First-principles data

Calculations on cubic SrTiO3 ((111)-plane biaxial strain: +2.4%) with optB88-vdW yield an energy relative to the unstrained cell of 15.56 meV/atom and a mean in-plane stress, positive in tension of 8.258 GPa.

Calculations on Fe3GaN in Cmcm, orthorhombic with PBEsol yield a net moment of 0.89 μB per atom.

With PBEsol, we obtain for Hf3Ir in Pm-3n, cubic a volume of 18.6 Å³ per atom.

With r2SCAN, we obtain for KScPb2O6 in P4/mmm, tetragonal (at 6 GPa) a volume of 13.8 Å³ per atom.

With r2SCAN, we obtain for Cr8Co in I4/mmm, tetragonal a lattice constant a of 8.468 Å, a lattice constant c of 2.830 Å, a density of 7.773 g/cm³, a mean distance to the nearest neighbour of 2.439 Å, a shortest distance from Cr to its first shell of neighbours of 2.437 Å and a longest distance from Cr to its first shell of neighbours of 2.466 Å.

Calculations on Cs4CdAs2 in R-3m with HISS yield a calculated smallest direct gap of 1.588 eV and a hole mass (harmonic mean over directions) of 1.299 m_e.

With BLYP, we obtain for Mo3Fe2 in P4/mmm, tetragonal (remark: doubtful: it includes the strain energy of another functional's geometry) an energy of formation of 0.20 eV per atom.

Calculations on hexagonal delafossite YCuO2 with evGW0@r2SCAN yield a calculated band gap of 3.88 eV. In experiments on YCuO2 (phase not stated), the optical gap is 3.5 eV.

With PBEsol, we obtain for Co5AlCu in I4mm, tetragonal (biaxially strained by +1.6% in the (001) plane, cell otherwise fixed) a net moment of 0.95 μB per atom.

Calculations on Au2InGa2 in P63/mmc, hexagonal (+3% strain applied along the [0001] axis) with LAK yield a density of states within about 0.2 eV of the Fermi level of 0.291 states/eV per atom.

With WC, we obtain for Zr4Au4AlGa3 in P-43m, cubic (ε = +3% along [001], all other strain components zero) a calculated smallest direct gap of 0.445 eV.

With HSE06, we obtain for Cu3AuS2 in R32 (+1.5% uniaxial strain along [0001]) a calculated smallest direct gap of 1.990 eV.

Calculations on LuPd3Au in P-1 with PET-OMAD-S (machine-learned potential) yield a volume of 16.6 Å³ per atom.

With MS-PBEl, we obtain for NiInSn in F-43m a density of states within about 0.2 eV of the Fermi level of 0.350 states/eV per atom and a mean Fermi velocity of 9.797 10⁵ m/s.

Calculations on C15 NbCr2 in Fd-3m, cubic (at 4.5 GPa) with LDA yield a density of states within about 0.2 eV of the Fermi level of 1.182 states/eV per atom.

With r2SCAN, we obtain for C5H14ClN3 in P21/c, monoclinic (at 6 GPa) a calculated band gap of 4.74 eV.

With SevenNet-l3i5 (machine-learned potential), we obtain for KPbF3 in Pm-3m a shear modulus (Hill average) of 16.23 GPa, a Young's modulus (Hill average) of 43.18 GPa, an elastic constant C11 of 91.83 GPa, an elastic constant C12 of 17.60 GPa, an elastic constant C44 of 8.62 GPa and a Poisson's ratio (Hill average) of 0.330.

With HSE06, we obtain for PbMgSn3Se2Te3 in Amm2, orthorhombic ((001)-plane biaxial strain: +0.5%) a calculated band gap of 0.63 eV.

With r2SCAN, we obtain for Ga2BNAs2 in P3m1, trigonal an energy of formation of -0.12 eV per atom.

Calculations on VW3Se8 in Pmm2, orthorhombic ((010)-plane biaxial strain: -1%) with r2SCAN+D3(BJ) yield a longest distance from Se to its first shell of neighbours of 2.526 Å and a strain normal to the (010) plane of 0.417 %.

Calculations on Hf2MnPt9 in P4/mmm, tetragonal with PBEsol yield a lowest optical phonon at the zone centre (negative if imaginary) of 64.42 cm⁻¹.

Calculations on Ba6Au3Sb2As in C2/m, monoclinic (C2/m ordered phase) with PET-OMat-S (machine-learned potential) yield a volume of 35.0 Å³ per atom.

With Stillinger-Weber (force field), we obtain for CdHg3S2Te2 in R3m, rhombohedral (+2% strain applied along the [1-100] axis) an energy relative to the unstrained cell of 1.788 meV/atom and a uniaxial stress, positive in tension of 1.008 GPa.

With PBEsol, we obtain for BaHfSb2O8 in P-3m1 a lowest optical phonon at the zone centre (negative if imaginary) of -72.19 cm⁻¹, an onset of strong absorption (10 per μm) of 3.454 eV, a reflectance at 589 nm of 12.21 %, a refractive index at 589 nm of 2.074, an extinction coefficient at 589 nm of 0.000 and a refractive index at 193 nm of 2.264.